WSTe (R3m), sheet, 2 layers by HSE06+D3 (remark: doubtful) -> ionisation energy 3.97 eV
Sn<sub>2</sub>S<sub>3</sub> (tin sesquisulfide), sheet by HISS -> calculated largest E<sub>g</sub> near the Fermi energy 2.039 eV, calculated energy of the lowest unoccupied state relative to the highest occupied state 2.039 eV
BaSrPbV<sub>2</sub>O<sub>8</sub> (R3m) by HSE06 -> ΔH<sub>f</sub> -2.64 eV/atom
Y2RuPt3Ga4 (P-4m2) by LDA -> density of electronic states g(E) within roughly 0.4 eV on either side of the Fermi level 0.516 states/eV per atom